Computed values

1. zinc-blende cadmium monosulfide, sulfur-site germanium (Ge_S): DD-RSH-CAM closest germanium–cadmium distance, charge state -1 2.53 Å, distance of the Ge atom from the lattice site, charge -1 0.13 Å